Simulation summary

| Crystal | Space group | Case | Theory | Remark | Result |
|---|---|---|---|---|---|
| the reaction CHOH* → CH* + OH* on Al/Ru-terminated RuAl(110) | - | - | rev-vdW-DF2 | - | d_TS(C-O), breaking bond 1.76 Å; magnitude of the imaginary vibrational wavenumber at the saddle point, slab kept rigid 291 cm-1; q_ads(TS), net Bader charge -0.86 e; zero-point vibrational energy correction to the forward reaction barrier -0.04 eV |
| amorphous ternary oxide containing gallium and zinc in a mole ratio of 1 to 1 | - | O atom (bonded to 2 Ga and 1 Zn; 2.87 Å from the defect) at an O vacancy (charge 0; the missing O was bonded to 2 Ga and 1 Zn; nearest metals Ga at 1.7 Å, Zn at 1.9 Å, Ga at 2.9 Å, Ga at 3.0 Å and Ga at 3.6 Å) | r2SCAN | such values missed their lab check; a learned potential made the glass; includes a lasting rearrangement of the glass; the sign means little, as η is near 1 | ¹⁷O quadrupole coupling constant (C_Q) 3.88 MHz; asymmetry parameter of the nuclear quadrupole interaction 0.97 |
| the gas-phase addition OsO4 + GeH4 → OsO2(GeH3O)(OH) | - | - | ωB97M-V//ωB97X-D3(BJ) | not checked against measurements | molar reaction enthalpy Δ_rH at T = 298 K -183.5 kJ/mol; Gibbs free energy of the products relative to the reactants at 100 °C and 1 bar -140.5 kJ/mol; Gibbs free energy of the products relative to the reactants at 200 °C and 1 bar -128.3 kJ/mol; Gibbs free energy of the products relative to the reactants at 300 °C and 1 bar -116.2 kJ/mol; Gibbs free energy of the products relative to the reactants at 400 °C and 1 bar -104.2 kJ/mol |
| nitrogen vacancy with O added, close to the interface between SiO₂ and Si₃N₄ | - | 1.8 Å deep in a-Si₃N₄, measured from interface 1 | HSE06 | one site in one model; shallow levels aren't counted | preferred charge state for a Fermi level at the valence band top of amorphous Si₃N₄ 1 e; q at E_F = E_CBM of amorphous Si₃N₄ -1 e |
| amorphous ternary oxide containing gallium and zinc in a mole ratio of 5 to 1 | - | Zn atom (bonded to 5 O; 3.68 Å from the defect) at interstitial H (charge +1; as a hydroxyl; nearest metals Ga at 2.4 Å, Ga at 2.5 Å, Ga at 2.5 Å, Zn at 3.0 Å and Ga at 3.1 Å) | LAK on r²SCAN geometries | such values missed their lab check; a learned potential made the glass | ⁶⁷Zn NQCC (C_Q) 16.4 MHz |
| HfZrO4 | Pc | Mg on Hf's site next to W on Hf's site, polar orthorhombic phase, Hf and Zr in alternate (001) planes, charge -1, spin 1/2, about C1 symmetry, nucleus: W with 7 O at 1.92 to 2.27 Å, part of the defect and with the most spin | r²SCAN on HSE06 geometries | transition-metal guests' couplings missed their lab check; the orbital term is left out, and may be large; the isotropic part lacks core polarization; in a test radical the isotropic part was over 25% off the all-electron value | anisotropic ¹⁸³W hyperfine coupling constant b (A∥ = a + 2b) -31.0 MHz |
| α-cristobalite SiO₂(101) with a single-silanol density of 4.9 nm⁻² | - | band of the Si-O stretch of O bonded to Hf and Si (mixed with the O-C stretch of CH2 bonded to C and O; one mode per cell) at the reacting site after the step O-H* + Hf(OEt)4 → O-Hf(OEt)3* + EtOH, supercell cross-section 1.6 nm² | PBEsol | not checked against measurements; the product may have lower forms | I_IR per cell (E ⊥ surface) 410 km/mol |
| Mo impurity in a Σ5(001) twist boundary of FCC Ir | - | substitutional solute on the Ir site, 1.35 atoms nm⁻² | PBEsol + spin-orbit coupling + Landauer transport | the same calculation in r2SCAN missed its lab check on pure metals' clean boundaries; may not be converged | increase in resistance-area product over the clean boundary 0.053 fΩ m²; specific resistance 0.664 fΩ m²; mean electron reflection probability 56.1 %; areal Landauer conductance 0.8444 ×10¹⁵ S/m² |
| Ru | P63/mmc | free-standing 1.17 nm thick (10-10) film, 10 atomic layers, both faces Ru-terminated and cut 0.78 Å above the next layer, with 8.7 Cl atoms/nm² adsorbed in an ordered layer on the top face | r2SCAN | magnetic here, unlike the bulk, perhaps spuriously; functionals differ widely on its moments | max. site magnetic moment 0.48 μB; minimum atomic magnetic moment m_min (negative when opposite to the largest moment) -0.34 μB; sum of local magnetic moments per 11-atom cell 0.23 μB |
| nitrogen vacancy near the Si₃N₄/GaN(11̄00) interface | - | site in the amorphous Si₃N₄ film, 5.2 Å off interface 2, CN = 3 (Si) | HSE06 | one site in one model; one charge is only metastable; this method missed its lab check | Fermi level above the amorphous Si₃N₄ VBM at which charge states +1 and -1 have equal formation energy 2.96 eV; depth of the (+1/-1) defect level below the conduction band edge of amorphous Si₃N₄ 1.49 eV; ε(0/-1) − E_VBM, GaN 3.84 eV; E_c − E(0/-1), GaN -0.63 eV; Fermi level above the amorphous Si₃N₄ VBM at which charge states 0 and -1 have equal formation energy 2.92 eV; depth of the (0/-1) defect level below the conduction band edge of amorphous Si₃N₄ 1.52 eV |
| titanium nitride | Fm3̄m | cleavage through a sheet of Cr on Ti sites in the (100) plane, areal density of Cr 2.79 per nm² (1 every 4 planar primitive cells), neutral cell, cut across a 2.12 Å interlayer gap, mixed Ti/N termination on each face | r2SCAN | - | maximum local magnetic moment at a rigid opening of 0.25 Å 2.38 μB; maximum local magnetic moment at a rigid opening of 0.37 Å 2.40 μB; maximum local magnetic moment at a rigid opening of 0.45 Å 2.43 μB; maximum local magnetic moment at a rigid opening of 0.65 Å 2.59 μB; maximum local magnetic moment at a rigid opening of 0.9 Å 2.74 μB; maximum local magnetic moment at a rigid opening of 1.4 Å 2.80 μB |
| rutile titanium dioxide | P4₂/mnm | Co dopant on a Ti site (Co_Ti), spin magnetic moments of 2 and 1 μB in charge states +1 and 0, respectively | HSE06 | one charge is never the lowest (negative U); the same atoms are lower as another defect; a real capture probably passes through an excited state; depends on the cell's size; the host also self-traps holes; from an extrapolated curve; such barriers missed their lab check, and real ones can be far lower | classical barrier to hole trapping by the defect in charge state 0, from configuration-coordinate curves 0.12 eV; nonradiative hole capture barrier in the Marcus approximation, charge state 0 before capture 0.10 eV |